Computed values

Compound; Symmetry; System; Functional; Result
VMnNiGe; F-43m; at 16 GPa; LDA (VWN); calculated electronic band gap 0.00 eV
In6Se7; P21/m; +1.6% uniaxial strain along [010], other dimensions held; PET-OMat-S (machine-learned potential); "strain energy 1.347 meV per atom; axial stress under uniaxial loading (tensile positive) 0.976 GPa"